First-principles data

Task: estimate the DFT (r2SCAN) result for Zr2CoIr2CuAl2 (P-4m2).
Answer: magnitude of e²qQ/h at the Co site 1.64 MHz, maximum cobalt nuclear quadrupole resonance (NQR) frequency 0.352 MHz, copper electric field gradient (Vzz) -0.31 ×10²¹ V/m², quadrupole asymmetry parameter for copper 0.00, magnitude of e²qQ/h at the Cu site 1.67 MHz and maximum copper nuclear quadrupole resonance (NQR) frequency 0.837 MHz